When an interstitial O atom (Oᵢ) in silver (Fm3̄m, no. 225) is calculated with RPBE (remark: not checked against measurements), the formation energy relative to the most stable O site is 0.00 eV.
When the gas-phase DEA reaction e⁻ + SiBr → Si⁻ + Br is calculated with ωB97M-V//ωB97X-D3(BJ) (remark: not checked against measurements), the thermochemical threshold at 0 K is 2.45 eV.